Task: estimate the HSE06 result for rhombohedral NaScSe2 (R-3m).
Answer: calculated minimum direct band gap 3.05 eV and calculated E_gap with SO coupling 2.01 eV

Q: What does learned potential, on a structure that it relaxed and DFT didn't give for the (010) surface of Mn3As (Cmcm) (slab: large)?
A: The ΔE_O* (MLFF energy and relaxation, not DFT-relaxed) is 1.34 eV.